r²SCAN with HSE06's shift gives amorphous 64Ta₂O₅·36La₂O₃ (remark: a learned potential made the glass) a calculated Tauc gap of 4.98 eV and a refractive index at 633 nm of 2.059.